Simulation summary

| crystal | case | functional | remark | NQCC C_Q for ¹⁷O [MHz] | asymmetry parameter η of the electric field gradient tensor |
|---|---|---|---|---|---|
| amorphous oxide of In and Zn in the atomic ratio 1:3 | O atom (bonded to 1 In and 3 Zn; 3.37 Å from the defect) at interstitial H (charge -1; as a hydroxyl; nearest metals In at 2.6 Å, Zn at 2.7 Å, In at 2.7 Å, Zn at 2.9 Å and Zn at 2.9 Å) | r²SCAN | such values missed their lab check; a learned potential made the glass; it may ionize in a larger cell; metals trap two of the electrons, and in HSE06 such forms are almost never as stable as charge +1; includes a lasting rearrangement of the glass | 1.62 | 0.25 |